Computed values

According to DFT (r2SCAN), K$_{3}$LiHg$_{2}$F$_{9}$ [P-3m1] has a magnetic moment at the Hg site of 0.17 Bohr magnetons.